Computed values

With LDA, we obtain for WReS4 [P-6m2] (at 6 GPa) a magnetic moment per atom of 0.00 μ_B/atom. With PW91, we obtain for NbZr2TiO8 [P-4m2] a magnetic moment per atom of 0.03 μ_B/atom. Calculations on MnFe2Pd4Ni5 [Pmm2] ((100) biaxial strain, ε = +2.4%) with PBEsol yield a magnetic moment per atom of 1.17 μ_B/atom. Calculations on In2MnSnTe4 [I-42m] (+1.6% biaxial strain in the (001) plane) with PBEsol yield a magnetic moment per atom of 0.00 μ_B/atom. With r2SCAN, we obtain for Li2GeVO4 [Pmn21] a magnetic moment per atom of 0.00 μ_B/atom. Calculations on VMnAg5 [Cm] (+3.38% shear strain between [010] and [001]) with PBE (remark: not the ground state) yield a magnetic moment per atom of 0.97 μ_B/atom. With PW91, we obtain for fcc Ni a magnetic moment per atom of 0.60 μ_B/atom. As measured, it has a saturation moment per atom of 0.6 μB (bulk value). Calculations on a sheet of NiO (on the lattice of CuO) with PBEsol yield a magnetic moment per atom of 0.57 μ_B/atom. With LDA, we obtain for Bh-ordered CoPt (at 8 GPa) a magnetic moment per atom of 1.08 μ_B/atom. In the lab, CoPt (L1_0, P4/mmm) at ambient pressure shows a saturation moment per atom of 0.95 μB (sample only partially ordered, neutron diffraction). Calculations on FePt2Ni4 [R-3m] ((0001) biaxial strain, ε = -0.8%) with PBE yield a magnetic moment per atom of 0.86 μ_B/atom. With PBEsol, we obtain for Sr2ZrRuO6 [P4/mmm] a magnetic moment per atom of 0.20 μ_B/atom. Calculations on CaB2VO6 [P-1] with PBE+U yield a magnetic moment per atom of 0.10 μ_B/atom. With PW91, we obtain for pyrophanite (MnTiO3) [R-3] (ε_[0001] = -1%, uniaxial) a magnetic moment per atom of 0.00 μ_B/atom. With LDA, we obtain for CdFeF4 [P4/mmm] a magnetic moment per atom of 0.00 μ_B/atom. With HSE06, we obtain for La2TiCoS6 [Fm-3m] a magnetic moment per atom of 0.10 μ_B/atom. Calculations on Mg2NiV2O8 [Cmce] with r2SCAN yield a magnetic moment per atom of 0.15 μ_B/atom. With r2SCAN, we obtain for V2Pb2O6F [P1] a magnetic moment per atom of 0.00 μ_B/atom. With r2SCAN, we obtain for Li3V8ZnO16 [P-4m2] a magnetic moment per atom of 0.00 μ_B/atom. With LDA, we obtain for KMnF3 [P4/mmm] a magnetic moment per atom of 0.00 μ_B/atom. With LDA, we obtain for NiAs2O6 [P-31m] a magnetic moment per atom of 0.22 μ_B/atom. Calculations on Na3CuV3O8 [P-1] with r2SCAN yield a magnetic moment per atom of 0.33 μ_B/atom. With RPBE, we obtain for B2 CoFe (ε_[110] = -2%, uniaxial) a magnetic moment per atom of 2.32 μ_B/atom. As measured, unstrained CoFe (Pm-3m) has a saturation moment per atom of 2.4 μB (nearly complete atomic order). With LDA, we obtain for V2SSe2 [P-3m1] a magnetic moment per atom of 0.80 μ_B/atom. Calculations on BaSrRuHfO6 [F-43m] with r2SCAN yield a magnetic moment per atom of 0.20 μ_B/atom. With PBEsol, we obtain for NiCr3C4 [Pmmm] a magnetic moment per atom of 0.47 μ_B/atom. With PBE+D3(BJ), we obtain for Ag2MnSiO4 [P-3m1] ((0001) biaxial strain, ε = +3%) a magnetic moment per atom of 0.34 μ_B/atom. With WC, we obtain for Sb2FeAlO6 [C2/m] (remark: doubtful) a magnetic moment per atom of 0.25 μ_B/atom. Calculations on BaMnO3 [R3m] ((0001) biaxial strain, ε = +1.5%) with r2SCAN yield a magnetic moment per atom of 0.20 μ_B/atom. With PBEsol, we obtain for Ta2VN3 [Immm] a magnetic moment per atom of 0.14 μ_B/atom. Calculations on NbCrSe2 [P-6m2] (-1% biaxial strain in the (10-10) plane) with PBEsol (remark: not the ground state) yield a magnetic moment per atom of 1.05 μ_B/atom. Calculations on NiAs-type CrTe (+0.75% [11-20]/[0001] shear strain) with LDA yield a magnetic moment per atom of 1.67 μ_B/atom. Experimentally, unstrained CrTe (P63/mmc) has a saturation moment per atom of 1.25 μB (0 K). With AM05, we obtain for CoSi2 [Fm-3m] (lattice parameters set to RuSi2 values) a magnetic moment per atom of 0.00 μ_B/atom.